Calculations on K5HF4 (R-3m) with PET-MAD-S 1.6 (machine-learned potential) yield a volume of 19.4 Å³/atom.